First-principles data

When the band of the C-C stretch of CH3 bonded to C (2 modes per cell) at the reacting site after the step ZnEt2 → ZnEt* + Et* on adsorbate-free Mo(110) (1.1 nm² supercell) is calculated with DFT-PBEsol (remark: such values missed their lab check in r2SCAN+rVV10; the product may have lower forms), the intensity-weighted ⟨ν̃_harm⟩ is 999 1/cm.

When the band of the symmetric N-H stretch of weakly hydrogen-bonded NH2 bonded to Si (one mode per cell) at the reacting site after the step N-H* + HfCl4 → N-HfCl3* + HCl on β-Si3N4(10-10) with 4.5 NH2 and 4.5 NH per nm² (1.3 nm² cell) is calculated with r2SCAN+rVV10 (remark: such values missed their lab check in r2SCAN+rVV10; the product may have lower forms), the harmonic vibrational wavenumber ν̃ is 3430 1/cm and the harmonic wavenumber ν̃ of the deuterated analogue (D instead of H) is 2481 1/cm.

We ran rev-vdW-DF2 on the band of the O-H stretch of OH bonded to two Hf (one mode per cell) at the reacting site after the step O-H* + MoO2Cl2 → O-MoO2Cl* + HCl on (001) facet of monoclinic HfO2 hydroxylated to 7.6 bridging OH sites per nm² (1.1 nm² supercell) (remark: such values missed their lab check in r2SCAN+rVV10; the product may have lower forms) and found that its harmonic vibrational wavenumber ν̃ is 3708 1/cm.

We ran r2SCAN+rVV10 on the band of the O-H stretch of weakly hydrogen-bonded OH bonded to two Al (the lower in wavenumber of 2 such; one mode per cell) at the reacting site after the step O-SiMe3* + Al2Me6 → O-Al2Me5* + SiMe4 (earlier: SiMe3(NMe2) binds at O-H and loses NMe2 as HNMe2) on hydroxylated α-Al2O3(0001) with a bridging OH density of 15.3 nm⁻² (1.4 nm² supercell) (remark: such values missed their lab check in r2SCAN+rVV10; the product may have lower forms) and found that its harmonic vibrational wavenumber ν̃ is 3786 1/cm and its harmonic wavenumber ν̃ of the deuterated analogue (D instead of H) is 2757 1/cm.

We ran r2SCAN+rVV10 on the band of the antisymmetric C-H stretch of CH3 bonded to N (the 3rd highest in wavenumber of 3 such; one mode per cell) at the reacting site after the step Hf-O-H* + SiH(NMe2)3 → Hf-O-SiH(NMe2)2* + HNMe2 (earlier: HfCl4 binds at O-H and loses Cl as HCl, then H2O replaces the grafted group's Cl with OH, releasing HCl (three times)) on α-cristobalite SiO2(101) surface with 4.9 single silanol groups per nm² (1.6 nm² supercell) (remark: such values missed their lab check in r2SCAN+rVV10; the product may have lower forms) and found that its harmonic vibrational wavenumber ν̃ is 3010 1/cm, its anharmonic wavenumber ν̃_anh (Morse approximation) is 2874 1/cm and its harmonic wavenumber ν̃ of the deuterated analogue (D instead of H) is 2229 1/cm.

When the band of the skeletal bend at CH bonded to two C, Ir and Pt (mixed with the skeletal bend at CH bonded to two C and Pt; the lower in wavenumber of 2 such; one mode per cell) at the reacting site after the step Pt(MeCp)Me3 → C9H15Pt* + H* (Pt(MeCp)Me3 dissociates at a C-H bond of the ring's methyl) on bare Ir(111) (1.0 nm² cell) is calculated with rev-vdW-DF2 (remark: such values missed their lab check in r2SCAN+rVV10; the product may have lower forms), the harmonic vibrational wavenumber ν̃ is 464 1/cm.

We ran rev-vdW-DF2 on the band of the in-plane vibration of H bonded to three Rh (the lower in wavenumber of 2 such; one mode per cell) at the reacting site before the step Br* + H* → HBr (earlier: HBr dissociates at a bond to H) on adsorbate-free Rh(111) (1.0 nm² supercell) (remark: such values missed their lab check in r2SCAN+rVV10) and found that its harmonic vibrational wavenumber ν̃ is 717 1/cm.

We ran HSE06 at r2SCAN's lattice on the H–La complex (H_i–La_Zr) in ordered Hf0.5Zr0.5O2 [Pc] (polar orthorhombic phase, Hf and Zr in alternate (001) planes, charge -2, C1 symmetry, local vibrational mode: the highest of 3) and found that its harmonic vibrational frequency (96-site supercell, single k-point) is 1429 1/cm.

When the band of the Ge-S stretch of SH bonded to Ge (2 modes per cell) at the reacting site before the step S-H* + SiMe3(NMe2) → S-SiMe3* + HNMe2 on (2×1)-reconstructed Ge(100) surface with each dimer capped by one SH and one H and all SH on the same side of the row (1.3 nm² supercell) is calculated with DFT-PBEsol, the intensity-weighted ⟨ν̃_harm⟩ is 363 1/cm.

When the band of the umbrella of CH3 bonded to N (mixed with the antisymmetric deformation of CH3 bonded to Si; 2 modes per cell) at the reacting site after the step SiMe3(NMe2) → SiMe3* + NMe2* on pristine (010) face of beta-Ga2O3 (1.4 nm² supercell) is calculated with r2SCAN+rVV10 (remark: such values missed their lab check in r2SCAN+rVV10; the product may have lower forms), the intensity-weighted ⟨ν̃_harm⟩ is 1459 1/cm.

When a vacancy of Al next to interstitial H in rhombohedral LaAlO3 [R-3c] (charge -2, C1 symmetry, local vibrational mode: the only one, mainly a stretch of O-H) is calculated with PBEsol at r2SCAN's lattice (remark: the structure changed as it relaxed), the ω_harm is 3277 1/cm.

When Ge on Y's site next to Si on Y's site in cubic Y2O3 [Ia-3] (charge 0, C1 symmetry, local vibrational mode: the 3rd highest of 4, mainly a stretch of O-Si) is calculated with PBEsol at r2SCAN's lattice (remark: its lab check passed, but had no case like this), the ω_harm is 733 1/cm.

When the band of the antisymmetric deformation of CH3 bonded to N (mixed with the umbrella of CH3 bonded to N; the higher in wavenumber of 2 such; 2 modes per cell) at the reacting site after the step SiMe3(NMe2) → SiMe3* + NMe2* on bare (-111) surface of monoclinic ZrO2 (1.3 nm² supercell) is calculated with r2SCAN+rVV10 (remark: such values missed their lab check in r2SCAN+rVV10; the product may have lower forms), the intensity-weighted ⟨ν̃_harm⟩ is 1530 1/cm and the harmonic wavenumber ν̃ of the deuterated analogue (D instead of H) is 1122 1/cm.

We ran r2SCAN+rVV10 on the band of the antisymmetric deformation of GeH3 bonded to Si (2 modes per cell) at the reacting site after the step GeH4(g) → GeH3* + H* (at the two atoms of one dimer (bare Si and bare Sn)) on clean (2 × 1) Si(001) surface (2.4 nm² supercell) (remark: the product may have lower forms) and found that its intensity-weighted ⟨ν̃_harm⟩ is 875 1/cm and its harmonic wavenumber ν̃ of the deuterated analogue (D instead of H) is 622 1/cm.

We ran HSE06 at r2SCAN's lattice on B on Si's site next to a vacancy of O in HfSiO4 [I41/amd] (charge +1, Cs symmetry, local vibrational mode: the 3rd highest of 3, in a phonon gap) (remark: its lab check passed, but had no case like this) and found that its ω_harm is 742 1/cm.

We ran RPBE at r2SCAN's lattice on Si on Ga's site next to a vacancy of Ga in zinc-blende GaP [F-43m] (charge -2, Cs symmetry, local vibrational mode: the 3rd highest of 4) and found that its harmonic vibrational frequency (64-site supercell, single k-point) is 431 1/cm.